## bare W(110), MoO2Cl2 adsorbed on a full inhibitor layer of acetic acid (bound by AcOH → C2H3O2* + ½ H2; 7.4 per nm²), less one molecule per cell,, 1.48 nm² cell
r2SCAN+rVV10 results
remark: not checked against measurements; the inhibitors move aside, over an unknown barrier
adsorption energy for molecular (undissociated) adsorption, negative if favourable: -1.60 eV

## Ta(NMe2)5 adsorbed on bare Ge(100), with buckled dimers (p(2×2)), coverage 0.78 per nm², reacted: split into TaC8H24N4 (on Ge) and C2H6N (on Ge), 1 Ta-N bond opened
rev-vdW-DF2//r2SCAN+rVV10 results
remark: the same calculation in r2SCAN+rVV10 missed its lab check; other products may be lower
reactive adsorption energy relative to the gas-phase molecule (negative = exothermic): -1.63 eV

## TiSi2 (Fddd), self-supporting film (orientation (001), thickness 1.07 nm), a shortest and c longest, 5 atomic planes, 5.1 ordered H adatoms per nm² on the top side, I ∥ [1-10] at 300 K
r2SCAN results
remark: not checked against measurements; for the clean film: magnetic here, unlike the bulk, perhaps spuriously; for the clean film: functionals differ widely on its moments
ballistic conductance ratio G/G_clean (same crystallographic direction): 0.925

## surface reaction SiBr3CH3_ads → SiBr3_ads + CH3_ads on tetragonal MoSi2(112), Si termination
harmonic transition-state theory on rev-vdW-DF2 results
remark: this method missed its lab check on barriers
log10 of the rate constant of the forward reaction in s⁻¹ at 200 °C: -2.7
log10 of the rate constant of the forward reaction in s⁻¹ at 300 °C: 0.1
log10 of the rate constant of the forward reaction in s⁻¹ at 400 °C: 2.1
log10 kb (s⁻¹ per site, unit coverages) at 300 °C: -10.3
log10 of the probability of reaction per surface impingement from the gas at 300 °C: -12.5

## dissociation of adsorbed Al(CH3)F2 into adsorbed Al(CH3)F and F on the Al/Ir-terminated IrAl(110) surface
RPBE//rev-vdW-DF2 results
activation barrier relative to the adsorbed reactant: 0.66 eV
transition-state energy referenced to the vapor-phase reactant: -0.64 eV

## a-RuSi, melt-quenched, frozen ions
PBEsol + Kubo-Greenwood results
remark: the same calculation in r2SCAN missed its lab check on glasses; the true value may be far higher, owing to localization; a learned potential made the glass
residual resistivity: 370 micro-ohm cm

## GaN (P6_3mc), mixed threading dislocation, 1/3⟨11-23⟩(1-100) slip system, dislocation line along [0001], lowest-energy core configuration found, dipole supercell with cores 17 Å apart
dielectric-dependent r2SCAN hybrid on r2SCAN geometries results
remark: the same calculation in HSE06 missed its lab check
energy of the highest occupied state above the bulk valence band maximum, for a bulk band gap of 3.7 eV: 0.49 eV
E_LUMO − E_VBM(bulk) (bulk Eg = 3.7 eV): 3.26 eV

## Ti-alloyed polar Pca2₁ Hf0.5Zr0.5O2 with Ti on 3.12% of cation sites, stress-free, Zr16Hf15TiO64 SQS supercell, one configuration
r2SCAN+rVV10 results
effective coordination number around Ti: 5.9
d_mean(Ti), bond length: 2.019 Å
effective coordination number around Hf: 6.8
d_mean(Hf), bond length: 2.132 Å
effective coordination number around Zr: 6.8
d_mean(Zr), bond length: 2.144 Å